Calculated properties

## V_O with 2 added H near the m-HfO2(001)/a-SiO2 interface, within monoclinic HfO2, 0.7 Å away from interface no. 1
r²SCAN results
remark: one site in one model; a metastable level in HSE06; the same calculation in HSE06 missed its lab check
transition level above valence band of monoclinic HfO2 (+2/+1): 4.05 eV
transition level above valence band of monoclinic HfO2 (+1/0): 1.68 eV